Mo2Ga2C (P63/mmc), Sn substituting for Ga, 1 in 16 by hybrid DFT (HSE06) -> substitution energy 0.31 eV
Ca₂Fe₂Ge₂N (C2/m) by r2SCAN+rVV10 -> density of states within about 0.4 eV of the Fermi level 0.478 states/eV per atom
Li₃UO₄(100) slab (I4/mmm), 6.7 Å film by DFT-PBEsol -> net moment 0.12 μB per atom
RuCo₂Al₃(110) slab (P4/mmm), 6.1 Å film by DFT-PBEsol -> density of states within about 0.2 eV of the Fermi level 1.075 states/eV per atom
rhombohedral barium bismuth oxide(11-20) slab (R-3), 6.2 Å film by HSEsol -> theoretical band gap 2.01 eV
CaNiF₆ (R-3), Cl incorporated on the F sublattice, 1 in 24 by DFT (r2SCAN) -> theoretical widest gap near the Fermi level 1.609 eV, theoretical gap between filled and empty levels 1.609 eV
Zr₈NO₂(10-10) slab (P-3m1), 5.8 Å film by hybrid DFT (HSE06) -> work function 3.12 eV
Hf₂ZnAl₃ (R-3m) by LDA (VWN) -> density of states within about 0.4 eV of the Fermi level 0.457 states/eV per atom